Computed values

| compound | space group | case | theory | remark | result |
|---|---|---|---|---|---|
| hydroxylated (101) face of α-cristobalite SiO2 with 4.9 OH nm⁻² present as single silanols | - | band of the antisymmetric deformation of CH3 bonded to O (6 modes per cell) at the reacting site after the step O-H* + Si(nPr)(OMe)3 → O-Si(OMe)3* + C3H8, cell covering 1.6 square nanometres | PBEsol | not checked against measurements; the product may have lower forms | IR intensity per cell with the field normal to the surface 13 km/mol |
| surface-fluorinated wurtzite ZnO(10-10), θ(F) = 11.9 nm⁻² | - | ligand transfer F* + Si(CH3)3(OCH3) → OCH3* + SiF(CH3)3, which hands OCH3 to a top Zn atom (originally bonded to 4 F and 1 O), simulation cell with a 1.34 nm² cross-section parallel to the surface | ωB97M-V//r²SCAN+rVV10 | not checked against measurements; the surface is metastable, as it has a lower form | adsorption energy of the reactant in the initial state, negative when bound -1.03 eV; energy change of reaction, separated reactants to products after desorption -0.44 eV; energy of reaction from the isolated reactants to the adsorbed products, without desorption -1.12 eV; reaction energy of the product desorption step 0.68 eV; energy change of reaction at infinite separation of reactants and products, using the lowest-energy form of the surface found -0.58 eV |
| HfO2/SiO2/strained-Si0.5Ge0.5(001) stack (Si in-plane lattice parameter) | - | Hf atom (bonded to 6 O at 1.98 to 2.36 Å; 3.7 Å into the amorphous HfO2 from the SiO2/HfO2 interface nearest the channel's lower face) in a stack | PBEsol ΔSCF on HSE06 geometries | atoms' shifts narrowly missed their lab check; one small model of the interface; the alloy is an ordered stand-in; a final state kept from drawing electrons into an empty level; the frozen core made Hf's shifts 21% too large in test molecules | ΔEB(Hf 4f) referenced to the average line position inside the a-HfO2 layer -0.23 eV; Hf 4f XPS shift (initial-state part, referenced to the average peak position inside the amorphous HfO2 film) -0.24 eV; Hf 4f final-state shift vs. the mean BE inside the a-HfO2 layer 0.01 eV |
| Ge dangling bond (backed by two Ge and one Si) with N in place of the Ge near the interface of SiO2 on relaxed Si0.25Ge0.75(001) | - | 0.5 Å from interface 2 on the Si0.25Ge0.75 side | r2SCAN | one site in one model; one charge is only metastable; the same calculation in HSE06 missed its lab check | thermodynamic charge-state transition energy (0/-1) from the valence band top of Si0.25Ge0.75 0.52 eV; thermodynamic charge-state transition energy (-1/-2) from the valence band top of Si0.25Ge0.75 0.59 eV |
| the reaction Mo(CH2CHCHCH2)3* → Mo(CH2CHCHCH2)2(CH2CHCHCH)* + H* on Mo(110) precovered with 1.7 CH2CHCHCH2 per nm² | - | 1.75 nm² cell | rev-vdW-DF2 | this method missed its lab check on clean surfaces' barriers; the clean surface was searched harder than the layer | transition-state energy relative to that on the clean surface, both referenced to the gas phase 2.81 eV |
| bare Pt(111) | - | Si atom (in C2H6Si; bonded to 2 C, and to 2 Pt of the surface) of the adsorbed product of the step SiMe3* → SiMe2* + Me* (earlier: SiMe3(NMe2) dissociates at its bond to NMe2), coverage 0.94 per nm² | r²SCAN on r²SCAN+rVV10 geometries | the program warned about the relaxation's electronic state; the product may have lower forms | ground-state partial charge on Si from Bader analysis 2.41 e; Bader charge of Si with the core hole (hole charge included) 1.20 e; screening electrons gained by the adsorbate with the core hole (Bader count, which overstates charge transfer) 1.60 |
| ordered Ga0.125Al0.875N | Cm, No. 8 | Re on the Ga site (Re(Ga)), ordered alloy | DD-RSH-CAM | spin-orbit coupling matters here, and is left out; less sure for a partly filled d or f shell | (4+/3+) thermodynamic transition level above the valence band edge 0.41 eV; (4+/3+) thermodynamic transition level below the conduction band edge 5.57 eV; (3+/2+) thermodynamic transition level above the valence band edge 0.86 eV; (3+/2+) thermodynamic transition level below the conduction band edge 5.12 eV; (2+/+) thermodynamic transition level above the valence band edge 2.82 eV; (2+/+) thermodynamic transition level below the conduction band edge 3.17 eV |
| 4H-SiC | P63mc | Ca on C's site, 4H polytype, hexagonal (h) C site, charge +3, 1 unpaired electron, Ca relaxed off the site | HSE06 | rough, as its electronic state depends on the k-points | on-site IFC of Ca (softest axis) 5.0 eV/Å²; on-site IFC of Ca (intermediate axis) 14.4 eV/Å²; maximum principal value of the onsite force-constant tensor Φii of the calcium atom 21.8 eV/Å² |
| amorphous indium zinc oxide with an atomic In:Zn ratio of 1:2 | - | Zn atom (bonded to 4 O at 1.99 to 2.04 Å) (the lower in coupling of 2 such), pristine, quenched model 5 | HSE06 on r²SCAN geometries | such values missed their lab check; a learned potential made the glass; the sign means little, as η is near 1 | ⁶⁷Zn quadrupole coupling C_Q (eQV_zz/h) -17.1 MHz |
| uncoated TiN(100) substrate | - | ordered monolayer of the alkyne C8H6 (R-C≡CH → RCC* + ½ H2, R = phenyl), 2-molecule cell, 4.48 molecules/nm² | BEEF-vdW on rev-vdW-DF2 geometries | not checked against measurements | average reaction energy per adsorbate (uncoated surface and gas as reference, negative = favourable) -0.51 eV; work function of the unfunctionalized surface 3.14 eV |
| a single Zr adatom at an A step (with a square microfacet) of Ag(111) | - | - | transition-state theory on PBEsol with r²SCAN+rVV10's prefactor | the same calculation in r2SCAN+rVV10 missed its lab check on barriers; the adatom is metastable, as it's lower once it enters or rearranges the surface; functionals disagree on its spin; the prefactor is assumed, and may be tenfold off; only a scale, as the barrier is under 3 kT | exchange rate per path for step descent at 25 °C 7e+11 s⁻¹; exchange rate per path for step descent at 100 °C 8.1e+11 s⁻¹; exchange rate per path for step descent at 250 °C 9.7e+11 s⁻¹; exchange rate per path for step descent at 400 °C 1.1e+12 s⁻¹ |
| amorphous oxide with a metal composition of In:Ga:Zn = 1:3:2 | - | Ga atom (bonded to 4 O; 3.96 Å from the defect) at interstitial H (charge +1; as a hydroxyl; nearest metals Zn at 2.4 Å, In at 2.5 Å, Zn at 2.6 Å, Ga at 2.8 Å and Zn at 3.5 Å) | LAK on r²SCAN geometries | such values missed their lab check; a learned potential made the glass | ⁷¹Ga quadrupolar coupling constant C_Q 15.9 MHz |
| Al2SbAs | P-4m2 | Ca on Al's site, an ordered alloy, with the pure elements as reservoirs | HSE06 | not converged with the cell's size; a lower state may be missing; not checked against measurements | formation energy at the VBM for charge state 0 0.61 eV |
| trigermanium tetranitride | P63/m, No. 176 | β-Si3N4 structure, (0001)[-12-10] shear, other stress components relaxed | r2SCAN | - | Ge-N bond length (most elongated bond of this type) under a shear strain of 0% 1.836 Å; Ge-N bond length (most elongated bond of this type) under a shear strain of 1.4% 1.836 Å; Ge-N bond length (most elongated bond of this type) under a shear strain of 3.5% 1.837 Å; Ge-N bond length (most elongated bond of this type) under a shear strain of 7% 1.839 Å; Ge-N bond length (most elongated bond of this type) under a shear strain of 10.5% 1.841 Å; Ge-N bond length (most elongated bond of this type) under a shear strain of 14% 1.847 Å |
| polar orthorhombic (Pca21) ZrO2 with Y on 12.5% of the cation sites and W on 6.25% of the cation sites | - | stress-free, one quasi-random Zr26Y4W2O64 cell, uniform polarization reversal with the polar and spacer layers swapping roles | r²SCAN+rVV10 | - | mean anion–cation relative displacement 0.525 Å; path-averaged dynamical charge of the anion -1.96 e |
| N2(ads) → 2 N(ads) on Ir(100) | - | - | harmonic transition-state theory on RPBE//rev-vdW-DF2 | - | log10 k_fwd (s⁻¹) at 200 °C -4.1; log10 k_fwd (s⁻¹) at 300 °C -1.4; log10 k_fwd (s⁻¹) at 400 °C 0.5; log10 kb (s⁻¹ per site, unit coverages) at 300 °C 5.0; log10 of the reactive sticking probability at 300 °C -14.6 |